First-principles data

With DFT-HSE06, we obtain for a (100) slab of Ag5Zn2Ga4 (C2/m) (9.2 Å film) a density of states within about 0.2 eV of the Fermi energy of 0.299 states/eV per atom.
Calculations on a (10-11) slab of Co2Sb3 (R-3c) (10.5 Å film) with DFT-HSE06 yield a density of states within about 0.2 eV of the Fermi energy of 0.519 states/eV per atom.
With HSEsol, we obtain for the (110) surface of Sc5In4Ga (P4/mmm) (9.0 Å film) a density of states within about 0.2 eV of the Fermi energy of 0.485 states/eV per atom.
With DFT-PBEsol, we obtain for a (11-20) slab of Hf2CSb (R-3m) (5.1 Å film) a density of states within about 0.2 eV of the Fermi energy of 0.842 states/eV per atom.